Calculated properties

formula; symmetry; method; remark; formation enthalpy [eV/atom]
RuNiGe2Si2; R-3m; WC; doubtful: it includes the strain energy of another functional's geometry; -0.23